[r²SCAN+rVV10] methyl-terminated amorphous SiO₂ (model SiOCH, 2.8 Si-CH₃ nm⁻² and 1.4 OH nm⁻²) with MoOCl₄ chemisorbed via O-H* + MoOCl₄ → O-MoOCl₃* + HCl, reaction MoOCl3* + H2 → MoHCl3(OH)*, supercell area of 1.45 nm² (remark: not checked against measurements; one patch of a glass that a learned potential made; the reference surface relaxed to a lower form; the slab may have a lower form): activation barrier (from the adsorbed state) = 2.02 eV, transition-state energy (relative to the separated reactants) = 1.95 eV, reaction energy (from the separated reactants to the adsorbed products, with the surface annealed) = 0.68 eV
[rev-vdW-DF2//r²SCAN+rVV10] Cl/Si(100)-(2×1) with Cl-Si-Si-Cl dimers, etch step (*Si)2(*SiCl)SiCl + HCl(g) → (*Si)2SiCl2 + *SiHCl (HCl breaking the Si-Si dimer bond; biaxially strained by -2%), in-plane cell area of 1.14 nm² (remark: r2SCAN+rVV10 missed its lab check on barriers): activation barrier (from the adsorbed state) = 1.67 eV, transition-state energy (relative to the separated reactants) = 1.51 eV, reverse barrier = 1.34 eV, overall barrier (largest rise from any state to a later one) = 1.67 eV